| compound | symmetry | system | method | remark | result |
|---|---|---|---|---|---|
| gaseous GeCl2(thf) | - | name: dichloro(tetrahydrofuran)germanium | binary-encounter-Bethe (BEB) theory on G0W0 levels//ωB97X-D3(BJ) | not checked against measurements | total electron impact ionisation cross-section at 70 eV 23.2 Å²; total electron impact ionisation cross-section at 100 eV 22.3 Å²; total electron impact ionisation cross-section at 200 eV 17.4 Å²; total electron impact ionisation cross-section at 500 eV 10.0 Å²; total electron impact ionisation cross-section at 1000 eV 6.04 Å² |
| amorphous indium zinc oxide with an atomic In:Zn ratio of 1:5 | - | O atom (bonded to 4 Zn; 3.07 Å from the defect) at an O vacancy (charge 0; the missing O was bonded to 4 Zn; nearest metals Zn at 1.6 Å, Zn at 1.7 Å, Zn at 1.8 Å, Zn at 2.5 Å and In at 3.0 Å) | r²SCAN | not checked against measurements; a learned potential made the glass; it may ionize in a larger cell; with the core hole its sign may differ | initial-state oxygen 1s core-electron binding energy minus its mean value in the film without defects -0.46 eV; defect-induced initial-state shift in the O 1s binding energy of the same atom -0.11 eV |
| bare Pnma-NiSi(010) (shortest cell edge along b) | - | surface Ni atom (bonded to H and 3 Si, and to Si of the adsorbate; 0.2 Å above the adsorbate-free surface's top heavy atom) beside intact adsorbed SiH2, coverage 0.89 per nm² | r2SCAN on r2SCAN+rVV10 geometries | the thin slab distorts; the surface is metastable, as it has a lower form; at best metastable, as a reacted form is lower; a bond of the surface opens | net Bader charge of the nickel atom in the ground state -0.40 e; Bader charge on core-ionised Ni, counting the hole's positive charge -0.04 e |
| SiC (polytype 4H, P63mc) with 7.6×10²⁰ cm⁻³ of In impurities at 1.56% occupancy of the Si sublattice | - | periodic array of neutral dopants, site beside 4 C (hexagonal), at the undoped r2SCAN lattice, a competing form, moved to the site beside 4 C (quasi-cubic), site symmetry 3m | r²SCAN | not checked against measurements | energy relative to the preferred configuration with 3m site symmetry 0.04 eV; ⟨d<sub>NN</sub>⟩ around In 2.125 Å; shortest nearest-neighbour bond length at the indium atom 2.112 Å; largest distance from In to a nearest neighbor 2.130 Å; In displacement from the substitutional site 0.02 Å; magnetic moment per dopant atom 0.23 Bohr magnetons |
| In_i point defect near the interface of a-HfO<sub>2</sub> on a-InGaZn<sub>4</sub>O<sub>7</sub> | - | 2.7 Å into the amorphous HfO2 from interface 1, bonded to 5 O at charge +3, bonded to 2 Hf + 3 O at charge +1 | HSE | one site in one model; one charge is only metastable; not converged with the cell's size; this method missed its lab check; includes rebonding | vertical trap level E<sub>T</sub> − E<sub>V</sub>(a-InGaZn<sub>4</sub>O<sub>7</sub>) for charge +2 → +3 1.67 eV; Franck-Condon relaxation energy in charge state +3 after the vertical transition from +2 2.99 eV; mass-weighted atomic displacement on charge capture or emission, ΔQ (+3/+2) 25.5 amu^½ Å |
| Re (rhenium) | P6<sub>3</sub>/mmc, hexagonal | (0001) surface, 17.8 Å slab, relaxed in the 1×1 cell, cut between atomic planes 2.23 Å apart, for the Re atom 2.09 Å below the outermost atom | r²SCAN | in r2SCAN the structure is unstable, or nearly so, even before it's strained; may depend on the slab's thickness | out-of-plane displacement Δz from the bulk site (positive outward) 0.03 Å; lateral atomic relaxation from the bulk-truncated position 0.00 Å; Bader charge 0.07 e; closest Re–Re separation 2.624 Å |
| interstitial H near the interface of amorphous La2O3 on amorphous SiO2 | - | 4.0 Å into the amorphous La2O3 from interface 1, bonded to 1 La + 1 O at charge +1, bonded to 3 La at charge -1 | r²SCAN | one site in one model; a metastable level in HSE06; includes a wider rearrangement of the stack; the H stays a proton, with its electrons on the stack's own atoms; a charge may be bound only by the small cell; the same calculation in HSE06 missed its lab check | 0/-1 trap level above the valence band edge of amorphous La<sub>2</sub>O<sub>3</sub> 1.84 eV |
| monoclinic hafnium oxide | P2<sub>1</sub>/c, monoclinic | Nb<sub>Hf</sub>-V<sub>O</sub>, charge -1, spin 1, on the O site with 4 Hf at a mean 2.20 Å, about C1 symmetry, nucleus: Hf with 7 O at 2.04 to 2.28 Å, 3.32 Å from the atom with the most spin | PBEsol on HSE06 geometries | - | Voronoi spin population of the atom 0.010 electrons |
| solid Nd(C12H22NO2)3 (C12H22NO2 has SMILES CCC(C=C([O-])C(C)(C)C)=NCCOC) | - | molecular crystal, space group P-1, 2 formula units per primitive cell | r2SCAN-D4//rev-vdW-DF2 | the same calculation in rev-vdW-DF2 missed its lab check on differences between like compounds | enthalpy of sublimation at 298 K 159.3 kJ/mol |
| ordered Ga<sub>0.875</sub>Al<sub>0.125</sub>As | F-43m, cubic | Rh<sub>Ga</sub> defect, an ordered alloy, on the 4a site with 4 As neighbours at a mean 2.46 Å | G₀W₀@r2SCAN + r2SCAN relaxation energies | spin-orbit coupling matters here, and is left out; less sure for a partly filled d or f shell; a charge may not be stable; not converged with the cell's size; not checked against measurements | trap level E<sub>t</sub> − E<sub>v</sub> (+2/+1) 0.09 eV |
| amorphous indium zinc oxide with an atomic In:Zn ratio of 2:1 | - | Zn atom (bonded to 4 O at 1.92 to 2.16 Å), defect-free, quenched sample 3 | LAK on r2SCAN geometries | such values missed their lab check; a learned potential made the glass | ⁶⁷Zn quadrupolar coupling constant C_Q 30.6 MHz |
| reaction Ru(EtCp)2* → Ru(EtCp)* + (EtCp)* on Ru(10-15) precovered with 11.8 H per nm² | - | 1.69 nm² cell | harmonic transition-state theory on rev-vdW-DF2 | this method missed its lab check on clean surfaces' barriers; an adsorbate's ring lies on the surface, and has nearly left its metal; an adsorbed state may be short-lived; may be too fast, as any rise to the separated fragments isn't counted | log10 k<sub>fwd</sub> (s⁻¹) at 200 °C 7.1; log10 k<sub>fwd</sub> (s⁻¹) at 300 °C 8.2; log10 k<sub>fwd</sub> (s⁻¹) at 400 °C 8.9 |